Relaxed structures from a DFT study of these cases:
- S on Si's site with added H near the interface of Si3N4 on Si(001)
- S on Si's site near the interface of Si3N4 on Si(001)

They can include metastable forms and reference structures, such as a clean host or a free molecule. Learned potentials proposed many of the starting structures, and made any amorphous part.

A periodic cell (H18N72SSi162, charge +1, net moment 1 μB), relaxed in r2SCAN:
253
Lattice="11.5491 0 0 0 11.5491 0 0.5542 0.4135 28.1478" pbc="T T T"
N 6.864 3.529 0.028
N 11.407 5.029 0.088
Si 6.573 8.95 0.052
N 6.567 10.638 0.126
H 0.112 5.993 0.271
N 4.044 3.936 0.463
N 4.165 0.221 0.573
Si 9.723 0.459 0.799
Si 9.932 4.556 0.982
Si 9.73 8.466 0.975
Si 2.486 3.463 1.147
Si 5.646 3.799 1.216
Si 2.557 11.52 1.241
Si 2.818 7.727 1.327
Si 5.654 11.415 1.415
Si 5.214 7.833 1.548
Si 9.974 2.369 2.22
Si 2.13 5.665 2.343
Si 9.776 6.389 2.376
Si 5.889 5.808 2.509
Si 9.637 10.206 2.483
Si 5.996 1.919 2.579
Si 2.167 9.638 2.578
Si 2.272 1.807 2.706
Si 5.721 9.678 2.932
Si 8.04 2.164 3.725
Si 0.188 6.054 3.7
Si 0.205 2.148 3.79
Si 7.878 6.05 3.77
Si 0.102 9.883 3.77
Si 3.969 5.772 3.887
Si 7.831 9.848 3.954
Si 4.149 1.931 4.057
Si 3.843 9.733 4.222
Si 0.183 4.11 5.11
Si 7.932 4.081 5.116
Si 0.166 7.922 5.142
Si 0.166 0.225 5.195
Si 7.895 0.273 5.224
Si 7.856 7.884 5.241
Si 4.048 3.928 5.301
Si 3.95 7.698 5.319
Si 4.005 0.122 5.494
Si 9.829 4.062 6.518
Si 9.808 0.184 6.6
Si 2.063 4.033 6.561
Si 6.022 4.034 6.558
Si 2.019 7.842 6.611
Si 5.934 7.836 6.597
Si 9.81 7.851 6.556
Si 2.012 0.201 6.688
Si 6.014 0.186 6.683
Si 9.81 2.157 7.918
Si 9.804 9.768 7.939
Si 5.977 2.149 7.975
Si 2.035 2.155 7.982
Si 2.05 5.93 7.96
Si 5.968 5.931 7.96
Si 9.81 5.942 7.95
Si 2.062 9.763 7.969
Si 5.974 9.753 7.968
Si 4.006 2.157 9.286
Si 7.905 2.156 9.317
Si 11.686 2.158 9.35
Si 7.879 5.943 9.324
Si 11.714 5.929 9.348
Si 4.006 5.961 9.281
Si 7.889 9.732 9.33
Si 11.707 9.741 9.341
Si 4.017 9.76 9.29
Si 4.013 0.175 10.564
Si 7.904 0.183 10.586
Si 11.699 0.177 10.61
Si 3.994 4.074 10.672
Si 7.866 4.058 10.737
Si 4.01 7.844 10.7
Si 7.87 7.82 10.74
Si 11.718 7.822 10.744
Si 11.719 4.055 10.764
Si 5.949 0.179 11.877
Si 2.099 11.721 11.919
Si 9.796 11.675 11.97
Si 2.133 4.104 12.114
Si 5.881 4.101 12.066
Si 9.792 4.077 12.103
Si 2.108 7.827 12.115
Si 5.915 7.817 12.096
Si 9.791 7.78 12.11
Si 5.911 2.08 13.234
Si 2.114 2.075 13.277
Si 9.803 2.065 13.269
Si 9.792 9.758 13.348
Si 2.066 9.852 13.322
Si 5.975 9.861 13.268
Si 5.851 5.929 13.586
Si 9.794 5.92 13.607
Si 2.155 5.955 13.62
Si 7.832 2.024 14.543
Si 4.042 10.083 14.55
Si 11.743 2.026 14.607
S 4.031 2.144 14.646
Si 7.861 9.741 14.67
Si 11.701 9.783 14.708
Si 7.793 5.853 14.924
Si 11.764 5.932 14.989
Si 4.012 5.991 15.159
Si 7.864 11.718 15.919
Si 4.108 8.285 15.951
Si 11.626 11.725 16.019
Si 4.009 0.349 16.096
Si 7.826 3.752 16.084
Si 11.734 3.798 16.102
Si 7.765 7.877 16.147
Si 11.829 7.988 16.244
H 9.602 9.802 17.139
Si 9.682 0.688 17.297
Si 9.786 3.159 17.281
Si 9.733 8.313 17.311
Si 1.963 0.274 17.393
Si 3.983 4.301 17.431
Si 5.893 8.563 17.436
Si 2.348 8.703 17.376
Si 6.051 11.742 17.374
Si 6.169 3.211 17.696
Si 1.779 3.302 17.783
N 6.04 10.167 18.154
N 2.123 10.277 18.241
N 6.326 1.541 18.48
N 1.589 1.636 18.505
N 2.764 7.429 18.519
N 5.637 7.406 18.717
N 9.802 3.995 18.879
H 6.428 6.8 18.913
H 11.574 7.189 18.887
H 6.75 10.135 18.897
N 6.689 4.34 18.975
N 1.286 4.545 18.955
N 4.011 5.049 19.293
Si 4.171 6.864 19.378
N 11.137 9.897 19.435
Si 9.926 11.158 19.416
Si 1.347 7.342 19.52
Si 9.826 8.714 19.619
Si 8.248 4.064 19.703
Si 11.303 4.246 19.78
Si 1.252 10.164 19.78
Si 0.766 1.361 20.079
N 8.752 10.074 20.129
Si 6.45 1.665 20.236
Si 5.41 4.272 20.192
N 10.657 0.863 20.264
Si 2.41 4.891 20.273
H 10.034 1.635 20.476
N 1.653 8.74 20.519
N 7.843 2.616 20.64
N 5.123 2.688 20.697
N 0.508 2.928 20.67
N 1.733 6.345 20.806
N 1.595 11.534 20.816
H 4.034 10.293 20.854
N 9.304 7.756 20.988
H 6.157 8.694 21.001
N 8.403 5.046 21.115
N 4.14 7.128 21.139
N 10.956 5.067 21.287
N 6.01 0.548 21.512
Si 2.576 7.734 21.517
N 5.77 5.12 21.629
H 6.526 5.792 21.575
Si 8.364 9.213 21.612
Si 9.606 6.155 21.703
N 6.635 9.207 21.74
N 3.111 4.373 21.772
N 4.003 10.39 21.872
Si 8.32 3.583 22.02
Si 11.261 3.489 22.065
Si 4.903 1.779 22.162
Si 4.285 5.701 22.211
Si 2.667 11.465 22.232
Si 5.715 10.559 22.303
N 3.187 1.57 22.351
N 9.802 2.771 22.399
H 11.603 8.791 22.52
Si 2.523 3.099 22.825
H 11.039 11.566 22.803
N 11.322 7.97 23.045
N 2.432 8.079 23.104
N 0.844 3.041 23.22
N 8.981 9.534 23.237
N 9.309 6.414 23.433
N 8.004 3.802 23.724
N 5.459 2.024 23.813
Si 9.836 8.081 23.843
N 2.118 10.833 23.805
N 10.911 11.517 23.813
N 8.239 0.936 23.86
Si 9.12 2.404 23.923
N 4.236 5.945 23.906
Si 1.122 7.427 23.927
N 6.069 10.812 24.006
N 1.379 5.782 24.07
H 4.457 7.916 24.239
Si 9.248 11.075 24.186
Si 2.688 9.243 24.32
Si 6.605 0.871 24.448
N 3.113 3.531 24.35
H 0.618 5.27 24.51
Si 8.407 5.322 24.495
Si 2.841 5.199 24.744
N 4.321 8.818 24.686
Si 12.002 2.74 24.845
Si 0.819 11.537 24.777
N 7.058 6.299 24.887
Si 5.511 5.64 25.02
N 10.296 2.505 25.083
Si 4.485 2.791 25.067
N 1.423 8.427 25.32
Si 5.575 9.761 25.296
N 1.317 1.484 25.529
N 10.116 8.395 25.561
N 5.251 4.138 25.786
N 11.964 4.089 25.893
N 8.827 10.833 25.86
N 9.13 4.879 26.022
N 11.914 10.708 26.148
N 6.59 1.003 26.188
N 3.94 1.731 26.312
Si 10.327 3.722 26.259
N 6.996 8.838 26.284
Si 11.684 9.032 26.267
Si 6.781 7.075 26.448
Si 8.835 9.222 26.362
N 2.826 5.334 26.479
N 4.755 10.576 26.519
N 5.202 6.519 26.564
Si 2.322 1.716 26.943
Si 5.048 0.63 27.002
H 4.053 10.033 27.003
Si 8.016 11.937 27.036
Si 4.453 5.061 27.07
Si 1.427 4.576 27.159
H 10.301 3.257 27.643
Si 8.592 5.08 27.69
N 7.801 6.581 27.692
Si 12.012 11.075 27.828
N 9.048 1.333 27.897
N 2.067 3.182 27.935
H 2.993 8.324 28.043
N 11.617 9.245 28.031
N 2.05 11.884 27.995
H 7.759 2.975 28.123
H 8.392 7.31 28.082
N 8.854 8.998 28.07

A periodic cell (H18N72SSi162, charge +2), relaxed in r2SCAN:
253
Lattice="11.5491 0 0 0 11.5491 0 0.5542 0.4135 28.1478" pbc="T T T"
N 6.865 3.528 0.027
N 11.409 5.03 0.087
Si 6.575 8.951 0.052
N 6.566 10.639 0.125
H 0.108 5.996 0.265
N 4.045 3.937 0.462
N 4.165 0.221 0.572
Si 9.723 0.459 0.799
Si 9.934 4.554 0.98
Si 9.731 8.467 0.974
Si 2.487 3.463 1.146
Si 5.647 3.797 1.215
Si 2.557 11.519 1.239
Si 2.82 7.723 1.328
Si 5.653 11.414 1.415
Si 5.217 7.832 1.548
Si 9.975 2.366 2.221
Si 2.129 5.661 2.343
Si 9.776 6.386 2.375
Si 5.89 5.805 2.51
Si 9.637 10.204 2.486
Si 5.998 1.915 2.58
Si 2.166 9.634 2.578
Si 2.272 1.804 2.706
Si 5.722 9.675 2.934
Si 8.042 2.155 3.728
Si 0.187 6.047 3.701
Si 0.205 2.139 3.793
Si 7.88 6.044 3.77
Si 0.1 9.875 3.773
Si 3.969 5.765 3.886
Si 7.832 9.84 3.957
Si 4.15 1.923 4.057
Si 3.842 9.726 4.222
Si 0.182 4.102 5.111
Si 7.932 4.073 5.117
Si 0.164 7.913 5.145
Si 0.164 0.215 5.2
Si 7.897 0.262 5.23
Si 7.858 7.875 5.244
Si 4.048 3.92 5.299
Si 3.95 7.69 5.318
Si 4.005 0.114 5.495
Si 9.828 4.051 6.52
Si 9.809 0.168 6.613
Si 2.063 4.023 6.559
Si 6.021 4.024 6.557
Si 2.018 7.833 6.61
Si 5.933 7.824 6.596
Si 9.809 7.838 6.566
Si 2.012 0.191 6.691
Si 6.013 0.174 6.686
Si 9.809 2.148 7.923
Si 2.035 2.147 7.981
Si 5.976 2.14 7.975
Si 2.05 5.92 7.958
Si 5.966 5.919 7.959
Si 9.81 5.925 7.96
Si 5.973 9.739 7.969
Si 9.804 9.749 7.959
Si 2.061 9.75 7.971
Si 4.005 2.147 9.285
Si 7.901 2.145 9.319
Si 4.005 5.95 9.279
Si 7.872 5.927 9.33
Si 4.016 9.742 9.29
Si 7.878 9.712 9.344
Si 11.688 2.147 9.351
Si 11.72 5.912 9.354
Si 11.717 9.72 9.358
Si 4.011 0.161 10.554
Si 7.902 0.171 10.584
Si 11.699 0.166 10.611
Si 7.863 4.044 10.745
Si 3.993 4.064 10.671
Si 4.008 7.827 10.704
Si 11.722 4.04 10.771
Si 7.86 7.795 10.757
Si 11.727 7.794 10.763
Si 2.105 11.692 11.914
Si 5.942 11.702 11.871
Si 9.794 11.662 11.966
Si 2.143 4.089 12.129
Si 5.869 4.092 12.078
Si 9.792 4.074 12.104
Si 2.124 7.798 12.139
Si 5.897 7.792 12.119
Si 9.79 7.77 12.114
Si 5.904 2.057 13.226
Si 2.124 2.045 13.276
Si 9.804 2.056 13.254
Si 2.057 9.832 13.326
Si 5.981 9.843 13.273
Si 9.79 9.75 13.347
Si 5.85 5.9 13.634
Si 9.793 5.915 13.609
Si 2.15 5.921 13.673
Si 7.835 2.018 14.54
Si 4.039 10.055 14.535
Si 11.741 2.017 14.608
S 4.033 2.118 14.638
Si 7.864 9.733 14.672
Si 11.694 9.776 14.71
Si 7.805 5.856 14.94
Si 11.747 5.932 15.007
Si 4.013 5.994 15.244
Si 7.869 11.714 15.915
Si 4.108 8.293 15.978
Si 11.611 11.719 16.02
Si 3.998 0.33 16.07
Si 7.837 3.751 16.076
Si 11.72 3.796 16.097
Si 7.768 7.881 16.158
Si 11.819 7.992 16.252
H 9.601 9.811 17.134
Si 9.674 0.686 17.306
Si 9.783 3.15 17.29
Si 9.73 8.324 17.323
Si 1.945 0.283 17.388
Si 3.976 4.298 17.431
Si 5.9 8.579 17.444
Si 2.335 8.716 17.379
Si 6.057 11.757 17.361
Si 6.192 3.232 17.697
Si 1.754 3.318 17.781
N 6.029 10.19 18.149
N 2.123 10.293 18.235
N 6.315 1.565 18.459
N 1.593 1.654 18.493
N 2.756 7.439 18.511
N 5.633 7.426 18.72
N 9.8 4.004 18.874
N 1.276 4.563 18.942
H 11.569 7.201 18.884
H 6.714 10.167 18.914
N 6.692 4.358 18.965
H 6.436 6.854 18.965
N 4.009 5.059 19.239
Si 4.165 6.882 19.372
N 11.139 9.908 19.433
Si 9.928 11.167 19.426
Si 1.34 7.355 19.518
Si 9.825 8.726 19.629
Si 8.249 4.078 19.703
Si 11.297 4.26 19.78
Si 1.253 10.178 19.782
Si 0.773 1.376 20.079
N 8.755 10.087 20.138
Si 6.446 1.677 20.229
Si 5.407 4.28 20.177
N 10.665 0.883 20.251
Si 2.398 4.901 20.265
H 10.041 1.649 20.483
N 1.657 8.751 20.512
N 7.84 2.627 20.628
N 5.118 2.698 20.681
N 0.517 2.946 20.663
N 1.728 6.354 20.799
H 4.04 10.317 20.846
N 1.6 11.548 20.809
N 9.299 7.764 20.988
H 6.154 8.696 21.005
N 8.403 5.055 21.114
N 4.133 7.131 21.127
N 10.954 5.077 21.284
N 6.009 0.556 21.498
Si 2.573 7.745 21.515
N 5.765 5.136 21.603
H 6.528 5.8 21.554
Si 8.363 9.22 21.621
Si 9.606 6.165 21.707
N 6.634 9.215 21.738
N 3.118 4.381 21.751
N 4.004 10.399 21.865
Si 8.322 3.588 22.017
Si 11.262 3.498 22.063
Si 4.904 1.787 22.157
Si 4.285 5.709 22.206
Si 2.67 11.473 22.234
N 3.189 1.58 22.34
Si 5.715 10.567 22.302
N 9.804 2.773 22.387
H 11.603 8.811 22.542
Si 2.527 3.107 22.817
H 11.041 11.566 22.803
N 11.322 7.974 23.042
N 2.433 8.085 23.1
N 0.848 3.049 23.212
N 8.983 9.537 23.24
N 9.312 6.419 23.434
N 8.008 3.806 23.718
N 5.462 2.029 23.805
Si 9.839 8.084 23.848
N 2.12 10.839 23.801
N 10.913 11.52 23.813
N 8.241 0.94 23.855
Si 9.124 2.407 23.917
N 4.24 5.949 23.898
Si 1.124 7.431 23.926
N 6.071 10.82 24.001
N 1.384 5.786 24.063
H 4.463 7.922 24.232
Si 9.25 11.08 24.189
N 3.119 3.539 24.338
Si 2.692 9.248 24.32
Si 6.608 0.877 24.447
H 0.624 5.275 24.509
Si 8.409 5.325 24.495
Si 2.844 5.204 24.741
N 4.326 8.824 24.677
Si 12.007 2.746 24.841
Si 0.821 11.542 24.777
N 7.06 6.303 24.883
Si 5.514 5.645 25.017
N 10.302 2.512 25.074
Si 4.487 2.796 25.063
N 1.426 8.432 25.318
Si 5.579 9.766 25.293
N 1.32 1.489 25.524
N 10.119 8.399 25.562
N 5.253 4.142 25.781
N 11.968 4.096 25.888
N 8.828 10.838 25.861
N 9.131 4.88 26.02
N 11.916 10.712 26.147
N 6.591 1.007 26.186
N 3.941 1.736 26.307
Si 10.331 3.725 26.256
N 6.999 8.841 26.281
Si 11.687 9.036 26.268
Si 6.783 7.078 26.447
Si 8.837 9.226 26.363
N 2.829 5.336 26.475
N 4.755 10.581 26.513
N 5.204 6.522 26.56
Si 2.324 1.719 26.942
Si 5.048 0.634 26.999
H 4.058 10.034 27.002
Si 8.016 11.94 27.037
Si 4.456 5.063 27.068
Si 1.429 4.58 27.157
H 10.307 3.254 27.638
Si 8.592 5.079 27.689
N 7.802 6.581 27.691
Si 12.014 11.078 27.828
N 9.049 1.335 27.899
N 2.069 3.185 27.934
H 2.994 8.318 28.044
N 11.62 9.247 28.032
N 2.051 11.887 27.994
H 7.762 2.974 28.123
H 8.394 7.31 28.079
N 8.856 9 28.07

A periodic cell (H18N72SSi162, charge +1, net moment 1 μB), relaxed in r2SCAN:
253
Lattice="11.5491 0 0 0 11.5491 0 0.5542 0.4135 28.1478" pbc="T T T"
N 6.86 3.524 0.029
N 11.403 5.027 0.088
Si 6.572 8.946 0.053
N 6.561 10.634 0.126
H 0.103 5.991 0.275
N 4.039 3.937 0.458
N 4.159 0.215 0.571
Si 9.716 0.452 0.808
Si 9.928 4.545 0.984
Si 9.73 8.461 0.973
Si 2.481 3.462 1.146
Si 5.639 3.791 1.216
Si 2.55 11.516 1.24
Si 2.812 7.717 1.332
Si 5.646 11.406 1.417
Si 5.211 7.823 1.548
Si 9.966 2.356 2.231
Si 2.122 5.655 2.35
Si 9.769 6.376 2.382
Si 5.88 5.795 2.513
Si 9.632 10.189 2.496
Si 5.987 1.906 2.583
Si 2.159 9.629 2.581
Si 2.264 1.8 2.706
Si 5.716 9.664 2.937
Si 8.03 2.138 3.736
Si 0.179 6.033 3.713
Si 0.198 2.125 3.801
Si 7.868 6.024 3.776
Si 0.095 9.859 3.785
Si 3.961 5.749 3.893
Si 7.824 9.817 3.97
Si 4.139 1.909 4.062
Si 3.835 9.711 4.227
Si 0.172 4.084 5.124
Si 7.916 4.054 5.127
Si 0.156 0.199 5.212
Si 7.885 0.243 5.242
Si 0.155 7.896 5.162
Si 4.035 3.903 5.308
Si 3.937 7.672 5.326
Si 7.839 7.845 5.26
Si 3.994 0.098 5.502
Si 9.813 4.027 6.527
Si 9.798 0.149 6.624
Si 2.053 3.999 6.575
Si 6.003 3.999 6.571
Si 2.012 7.807 6.63
Si 5.91 7.796 6.618
Si 9.794 7.803 6.578
Si 2.004 0.171 6.705
Si 5.998 0.153 6.7
Si 9.796 2.13 7.937
Si 2.026 2.123 8.002
Si 5.955 2.117 7.995
Si 2.044 5.89 7.982
Si 5.941 5.886 7.985
Si 9.809 5.889 7.98
Si 2.049 9.728 7.985
Si 5.944 9.717 7.986
Si 9.77 9.719 7.959
Si 3.989 2.116 9.32
Si 7.885 2.139 9.332
Si 3.984 5.892 9.328
Si 7.861 5.915 9.334
Si 3.996 9.727 9.325
Si 11.682 9.663 9.339
Si 11.674 2.115 9.367
Si 11.723 5.837 9.387
Si 7.846 9.71 9.361
Si 7.842 0.175 10.608
Si 3.959 11.691 10.608
Si 11.638 11.651 10.571
Si 3.976 4.004 10.749
Si 3.986 7.792 10.719
Si 0.227 3.971 10.842
Si 7.86 4.045 10.752
Si 11.704 7.742 10.756
Si 7.838 7.785 10.76
Si 5.895 0.202 11.935
Si 1.994 11.613 11.896
Si 9.755 11.641 11.953
Si 5.886 4.086 12.107
Si 9.797 4.06 12.098
Si 2.091 7.694 12.136
Si 5.879 7.794 12.128
Si 9.771 7.751 12.11
Si 2.182 3.884 12.292
Si 9.793 2.041 13.231
Si 5.961 2.108 13.343
Si 2.009 9.734 13.277
Si 9.756 9.735 13.339
Si 5.946 9.855 13.268
Si 2.072 1.77 13.475
Si 5.855 5.912 13.643
Si 9.798 5.9 13.605
Si 2.161 5.839 13.695
Si 7.915 2.024 14.54
Si 3.974 10.153 14.47
Si 11.629 1.966 14.6
Si 7.832 9.73 14.672
Si 11.661 9.755 14.699
Si 7.819 5.851 14.939
Si 11.747 5.91 15.012
Si 3.33 0.753 15.321
S 4.842 2.308 15.258
Si 4.026 6.063 15.255
Si 7.807 11.714 15.902
Si 4.135 8.416 15.967
Si 11.486 11.691 16.03
Si 7.871 3.758 16.084
Si 11.712 3.763 16.077
Si 7.779 7.875 16.154
Si 11.822 7.986 16.247
H 9.595 9.809 17.143
Si 1.875 0.339 17.304
Si 9.589 0.68 17.323
Si 9.791 3.149 17.3
Si 9.737 8.324 17.323
Si 4.002 4.327 17.409
Si 2.352 8.762 17.352
Si 6.038 11.722 17.423
Si 5.939 8.596 17.459
Si 6.19 3.239 17.663
Si 1.77 3.348 17.75
N 6.137 10.165 18.225
N 2.131 10.358 18.178
N 6.322 1.573 18.468
N 1.585 1.685 18.457
N 2.776 7.479 18.49
N 5.651 7.4 18.693
H 6.406 6.733 18.824
N 9.808 4.012 18.883
N 1.281 4.584 18.929
H 11.581 7.237 18.869
N 6.703 4.364 18.966
H 6.812 10.123 18.997
N 4.011 5.085 19.244
Si 4.175 6.9 19.356
N 11.15 9.926 19.418
Si 9.926 11.178 19.42
Si 1.358 7.392 19.488
Si 9.841 8.736 19.63
Si 8.253 4.088 19.702
Si 1.271 10.217 19.736
Si 11.308 4.277 19.771
Si 0.781 1.4 20.046
N 10.675 0.901 20.228
Si 6.451 1.698 20.227
Si 5.415 4.3 20.167
Si 2.405 4.933 20.246
N 8.775 10.093 20.158
H 10.048 1.674 20.428
N 1.684 8.794 20.478
N 7.85 2.634 20.633
N 5.127 2.721 20.69
N 0.528 2.962 20.653
N 1.734 6.391 20.776
H 4.043 10.327 20.84
N 1.614 11.577 20.782
N 9.311 7.771 20.994
H 6.159 8.7 21.008
N 8.41 5.063 21.118
N 4.141 7.16 21.118
N 10.966 5.088 21.284
N 6.013 0.573 21.5
H 6.523 5.828 21.544
Si 2.581 7.778 21.491
N 5.765 5.157 21.6
Si 8.37 9.222 21.623
N 3.107 4.41 21.745
Si 9.614 6.17 21.706
N 6.638 9.226 21.738
N 4.006 10.416 21.858
Si 8.329 3.596 22.015
Si 11.269 3.505 22.052
Si 4.91 1.803 22.154
Si 4.283 5.734 22.193
Si 2.67 11.495 22.213
N 3.194 1.598 22.336
Si 5.718 10.582 22.294
N 9.812 2.783 22.389
H 11.595 8.818 22.529
Si 2.528 3.127 22.803
H 11.035 11.578 22.801
N 11.321 7.985 23.038
N 2.429 8.105 23.081
N 0.851 3.058 23.206
N 8.98 9.539 23.249
N 9.318 6.421 23.438
N 8.011 3.808 23.718
N 5.462 2.037 23.808
Si 9.84 8.087 23.848
N 2.118 10.856 23.787
N 10.91 11.525 23.811
N 8.243 0.946 23.86
Si 9.129 2.412 23.913
N 4.239 5.963 23.893
Si 1.128 7.445 23.912
N 6.071 10.829 23.998
N 1.385 5.801 24.059
H 4.457 7.93 24.222
Si 9.248 11.083 24.191
N 3.12 3.55 24.331
Si 2.691 9.265 24.301
Si 6.608 0.885 24.447
H 0.622 5.291 24.501
Si 8.411 5.327 24.494
Si 2.844 5.215 24.735
N 4.323 8.834 24.666
Si 12.01 2.756 24.833
Si 0.821 11.55 24.771
N 7.061 6.304 24.883
Si 5.51 5.651 25.012
N 10.306 2.515 25.072
Si 4.483 2.802 25.059
N 1.429 8.446 25.305
Si 5.577 9.772 25.285
N 1.319 1.497 25.521
N 10.121 8.402 25.563
N 5.249 4.149 25.778
N 11.967 4.105 25.883
N 8.827 10.839 25.864
N 9.128 4.878 26.022
N 11.917 10.719 26.143
N 6.589 1.008 26.189
N 3.939 1.742 26.307
Si 10.332 3.727 26.254
N 6.998 8.841 26.28
Si 11.689 9.042 26.261
Si 6.782 7.079 26.445
Si 8.837 9.226 26.363
N 2.826 5.341 26.472
N 4.752 10.584 26.507
N 5.201 6.527 26.558
Si 2.32 1.723 26.94
Si 5.044 0.636 26.998
H 4.054 10.036 26.993
Si 8.012 11.938 27.04
Si 4.453 5.068 27.066
Si 1.427 4.584 27.154
H 10.313 3.25 27.634
Si 8.588 5.075 27.69
N 7.799 6.578 27.69
Si 12.009 11.08 27.826
N 9.043 1.331 27.906
N 2.064 3.188 27.93
H 2.986 8.31 28.048
N 11.616 9.249 28.026
N 2.046 11.89 27.991
H 7.759 2.971 28.128
H 8.391 7.305 28.082
N 8.854 8.997 28.07
